Computed values

InP in F-43m, No. 216, vacant P site at the coherent twin boundary lying on the (111) plane, rotation-type twin, net charge +1, vs. the equivalent bulk site on whichever side of the polar fault is lower in energy by r2SCAN (VASP) (remark: not checked against measurements; uncertain by about 0.005 eV from the potential step across the fault) => site energy ΔE in a hexagonal (h) stacking environment, 1.3 Å from the centre of the planar defect towards the cation-terminated face -0.020 eV, E_site (cubic stacking, 2.1 Å from the fault midplane toward the anion face) 0.001 eV, E_seg (cubic stacking, 4.7 Å from the fault midplane toward the cation face) 0.000 eV, E_site (cubic stacking, 5.6 Å from the fault midplane toward the anion face) 0.025 eV
GaSb in F-43m, No. 216, Cu interstitial at a (110) APB, +1 charge state, referenced to its preferred site in the bulk by r2SCAN (VASP) (remark: not checked against measurements) => segregation energy at a site with 4 gallium and 2 antimony neighbours, 0.0 Å from the fault centre -0.042 eV, segregation energy at a site with 2 gallium and 4 antimony neighbours, 0.0 Å from the fault centre -0.030 eV, segregation energy at a site with 3 gallium and 3 antimony neighbours, 1.1 Å from the fault centre -0.043 eV, segregation energy at a site with 3 gallium and 3 antimony neighbours, 2.0 Å from the fault centre 0.069 eV, segregation energy at a site with 3 gallium and 3 antimony neighbours, 2.2 Å from the fault centre -0.067 eV, segregation energy at a site with 3 gallium and 3 antimony neighbours, 3.3 Å from the fault centre 0.008 eV